Task: estimate the r2SCAN result for ordered Hf0.5Zr0.5RuSb [P-4m2, #115].
Answer: cell parameter a 4.453 Å, c lattice constant 6.303 Å, volumetric mass density 9.506 g/cm³, average nearest-neighbor distance 2.725 Å, shortest Hf nearest-neighbour distance 2.720 Å and maximum first-shell bond length around hafnium 2.720 Å

Q: What does r2SCAN give for Au2InSn2Sb [P-4m2, #115]?
A: The cell parameter a is 4.755 Å, the c lattice constant is 6.715 Å, the volumetric mass density is 9.493 g/cm³, the average nearest-neighbor distance is 2.898 Å and the mean separation ⟨d⟩ between tin and its 4 closest neighbors is 2.911 Å.

Q: What does r2SCAN give for CaHfGeO5 [C2/c, #15] (ε_biax = +3% in the (001) plane)?
A: The cell parameter a is 7.034 Å, the cell length b is 9.377 Å, the c lattice constant is 7.395 Å, the volumetric mass density is 5.596 g/cm³, the average nearest-neighbor distance is 1.888 Å and the shortest Ca nearest-neighbour distance is 2.259 Å.

Task: estimate the r2SCAN result for pyrite-type RuTe2 (external pressure of 2 GPa).
Answer: cell parameter a 6.405 Å, volumetric mass density 9.004 g/cm³, average nearest-neighbor distance 2.652 Å, shortest Te nearest-neighbour distance 2.652 Å, maximum first-shell bond length around tellurium 2.815 Å and ΔV/V -1.587 %
In experiments on RuTe2 (pyrite, Pa-3) at ambient pressure, a = 6.403 Å and the density is 9.066 g/cm³.

Q: What does r2SCAN give for NaH3N3C3O3Cl [R3m, #160] (ε_biax = -2.25% in the (0001) plane)?
A: The cell parameter a is 7.879 Å, the c lattice constant is 10.31 Å, the volumetric mass density is 1.686 g/cm³, the average nearest-neighbor distance is 1.275 Å, the shortest N nearest-neighbour distance is 1.029 Å and the maximum first-shell bond length around nitrogen is 1.029 Å.

Q: What does r2SCAN give for VPd7 [I4/mmm] (+2% uniaxial strain along [110])?
A: The cell parameter a is 3.944 Å, the c lattice constant is 15.14 Å, the volumetric mass density is 11.23 g/cm³, the average nearest-neighbor distance is 2.691 Å, the shortest V nearest-neighbour distance is 2.668 Å and the maximum first-shell bond length around vanadium is 2.817 Å.

Task: estimate the HSE06+D3 result for PCl3 [P6_3, #173] (external pressure of 0.5 GPa).
Answer: cell parameter a 6.475 Å, c lattice constant 6.607 Å, volumetric mass density 1.901 g/cm³, average nearest-neighbor distance 2.041 Å, shortest Cl nearest-neighbour distance 2.041 Å and maximum first-shell bond length around chlorine 2.041 Å

Q: What does r2SCAN give for ordered Zr0.5Ti0.5Si [P2_1/m, #11]?
A: The cell parameter a is 5.168 Å, the cell length b is 3.713 Å, the c lattice constant is 6.792 Å, the volumetric mass density is 4.976 g/cm³, the average nearest-neighbor distance is 2.540 Å and the angle β between the conventional lattice vectors a and c is 91.22 degrees.

Q: What does r2SCAN give for SrO2 [C2/c, #15]?
A: The cell parameter a is 7.252 Å, the cell length b is 3.824 Å, the c lattice constant is 7.454 Å, the volumetric mass density is 4.386 g/cm³, the average nearest-neighbor distance is 1.854 Å and the angle β between the conventional lattice vectors a and c is 118.8 degrees.
In the lab, SrO2 (I4/mmm) shows a density of 4.78 g/cm³.

Q: What does r2SCAN give for ScAgO2 [P6_3/mmc, #194] (external pressure of 4 GPa)?
A: The cell parameter a is 3.175 Å, the c lattice constant is 12.35 Å, the volumetric mass density is 5.693 g/cm³, the average nearest-neighbor distance is 2.068 Å, the shortest Ag nearest-neighbour distance is 2.056 Å and the maximum first-shell bond length around silver is 2.056 Å.

Q: What does r2SCAN give for TiTaMnIr [F-43m, #216]?
A: The cell parameter a is 6.187 Å, the volumetric mass density is 13.35 g/cm³ and the average nearest-neighbor distance is 2.679 Å.

Q: What does r2SCAN give for Sc3NiCu2 [Cmmm, #65] (external pressure of 6 GPa)?
A: The cell parameter a is 4.463 Å, the cell length b is 13.34 Å, the c lattice constant is 3.151 Å, the volumetric mass density is 5.676 g/cm³, the average nearest-neighbor distance is 2.705 Å and the shortest Ni nearest-neighbour distance is 2.682 Å.

Q: What does HSE06 give for CaMo2O4 [I4_1/amd, #141]?
A: The cell parameter a is 6.816 Å, the c lattice constant is 7.322 Å, the volumetric mass density is 5.779 g/cm³, the average nearest-neighbor distance is 2.138 Å, the shortest Mo nearest-neighbour distance is 2.120 Å and the maximum first-shell bond length around molybdenum is 2.135 Å.

Task: estimate the r2SCAN result for ordered In0.5Ga0.5As0.75Sb0.25 [P3m1, #156] (ε_biax = -0.5% in the (0001) plane).
Answer: cell parameter a 4.207 Å, c lattice constant 14.08 Å, volumetric mass density 5.505 g/cm³, average nearest-neighbor distance 2.551 Å, shortest As nearest-neighbour distance 2.469 Å and maximum first-shell bond length around arsenic 2.629 Å

Task: estimate the r2SCAN result for TaVMn2 [Cmmm, #65].
Answer: cell parameter a 4.178 Å, cell length b 4.186 Å, c lattice constant 5.911 Å, volumetric mass density 10.98 g/cm³, average nearest-neighbor distance 2.538 Å and mean separation ⟨d⟩ between tantalum and its 14 closest neighbors 2.756 Å

Task: estimate the r2SCAN result for Ti3Mn [Immm, #71].
Answer: cell parameter a 3.047 Å, cell length b 4.439 Å, c lattice constant 8.958 Å, volumetric mass density 5.443 g/cm³, average nearest-neighbor distance 2.506 Å and shortest Ti nearest-neighbour distance 2.444 Å

Task: estimate the r2SCAN result for MgGeN2 [I-42d, #122].
Answer: cell parameter a 4.676 Å, c lattice constant 8.577 Å, volumetric mass density 4.425 g/cm³, average nearest-neighbor distance 1.923 Å, shortest Mg nearest-neighbour distance 2.081 Å and maximum first-shell bond length around magnesium 2.081 Å
As measured, MgGeN2 (Pna21) has a density of 4.41 g/cm³ (X-ray density, X-ray powder diffraction).

Q: What does r2SCAN give for ordered Cd0.25Hg0.5Zn0.25Te [R3m, #160]?
A: The cell parameter a is 4.564 Å, the c lattice constant is 44.80 Å, the volumetric mass density is 6.716 g/cm³ and the average nearest-neighbor distance is 2.768 Å.

Task: estimate the r2SCAN result for VCo5 [Cmmm, #65] (remark: doubtful).
Answer: cell parameter a 3.508 Å, cell length b 10.74 Å, c lattice constant 3.516 Å, volumetric mass density 8.662 g/cm³, average nearest-neighbor distance 2.474 Å and mean separation ⟨d⟩ between vanadium and its 12 closest neighbors 2.511 Å

Q: What does r2SCAN give for Cr3Si-type V3Ni?
A: The cell parameter a is 4.635 Å, the volumetric mass density is 7.053 g/cm³ and the average nearest-neighbor distance is 2.386 Å.
When V3Ni (Pm-3n) is measured, a = 4.71 Å (A15).

Task: estimate the r2SCAN result for AlB3P2Sb2 [Cmm2, #35] (external pressure of 6 GPa).
Answer: cell parameter a 7.024 Å, cell length b 7.214 Å, c lattice constant 5.107 Å, volumetric mass density 4.683 g/cm³, average nearest-neighbor distance 2.112 Å and shortest P nearest-neighbour distance 2.013 Å

Task: estimate the r2SCAN result for CaLaIn4 [Imm2, #44] (-1% uniaxial deformation along [100]).
Answer: cell parameter a 4.766 Å, cell length b 7.670 Å, c lattice constant 9.134 Å, volumetric mass density 6.348 g/cm³, average nearest-neighbor distance 3.076 Å and shortest Ca nearest-neighbour distance 3.418 Å

Task: estimate the r2SCAN result for Ba2Sb [I4/mmm, #139].
Answer: cell parameter a 5.233 Å, c lattice constant 19.04 Å, volumetric mass density 5.050 g/cm³, average nearest-neighbor distance 3.577 Å and mean separation ⟨d⟩ between antimony and its 9 closest neighbors 3.707 Å
As measured, it has a = 5.22, c = 18.46 Å (La2Sb type, X-ray diffraction) and a density of 5.23 g/cm³ (La2Sb type, X-ray diffraction).

Task: estimate the HSE06 result for BeCu2SnSe4 [I-4, #82].
Answer: cell parameter a 5.624 Å, c lattice constant 11.00 Å, volumetric mass density 5.450 g/cm³, average nearest-neighbor distance 2.335 Å and mean separation ⟨d⟩ between selenium and its 4 closest neighbors 2.422 Å